Calculated properties

Formula & Space group & Theory & Result & lab value \\
\hline
Nb$_3$Co$_2$Al$_3$ intermetallic & P$\bar{6}$2m & r2SCAN & calculated density 6.444 g/cm³; average nearest-neighbour interatomic distance 2.605 Å; unit-cell parameter a 6.845 Å; unit-cell parameter c 3.033 Å; mean bond length between the Al site and its 12 nearest neighbours 2.853 Å & - \\
Sb2Se3 & Fdd2 & r2SCAN & calculated band gap 0.54 eV & Sb2Se3 (orthorhombic, Pnma): band gap = 1.2 eV (0 K, approximate) \\
vanadium titanium molybdenum silicide V$_2$TiMoSi$_4$ & Pmm2 & AM05 & density of states N(E) averaged over approximately E$_F$ ± 0.2 eV 0.649 states/eV per atom & - \\
BaAgSb & P-6m2 & HSE06 & calculated band gap 0.39 eV & - \\